[RPBE on r2SCAN geometries] trigonal V2N in #162, interstitial Ta diffusion (remark: not checked against measurements): energy of the true interstitial above the lowest form, where it takes a host atom's site = 1.08 eV